Calculated properties

α-cristobalite SiO2(101) slab with single (Q3) silanols at a coverage of 4.9 nm⁻², Mo atom (in C10H23MoN3; bonded to 3 N, and to O of the surface) of the adsorbed product of the step O-Mo(NtBu)2(NMe2)* + O → O-Mo(NtBu)2(NMeCH2)* + OH (earlier: Mo(NtBu)2(NMe2)2 binds at O-H and loses NMe2 as HNMe2), coverage 0.61 per nm²
functional: r2SCAN+rVV10
remark: the product may have lower forms
d_min(Mo–N): 1.74 angstrom
distance from Mo to its farthest bonded N neighbor: 2.11 angstrom
Mo(adsorbate)-O(surface) bond distance: 1.95 angstrom
perpendicular height above the outermost heavy atom of the adsorbate-free substrate: 1.5 angstrom